| compound | symmetry | case | method | surface energy per unit area [J/m^2] |
|---|---|---|---|---|
| Ti11HgB24 | R-3m | (01-11) surface | DFT (r2SCAN) | 2.69 |
| Mg$_{4}$ScAl$_{3}$Cr$_{4}$S$_{16}$ | P2/m | (11-2) surface | DFT (r2SCAN) | 0.98 |